HSE06 gives F on O's site next to La on Hf's site in monoclinic HfO2 [P21/c] (charge -1, spin 1/2, on the O site with 3 Hf at a mean 2.08 Å, about C1 symmetry, nucleus: Hf with 6 O at 2.07 to 2.28 Å and 1 F at 2.12 Å, with the most spin) (remark: hardly checked against measurements for such a metal; this charge is never the stable one; the orbital term is left out, and may be large; the isotropic part lacks core polarization) an isotropic ¹⁷⁷Hf hyperfine coupling a of -6.98 MHz and an axial ¹⁷⁷Hf hyperfine coupling b (A∥ = a + 2b) of 7.50 MHz.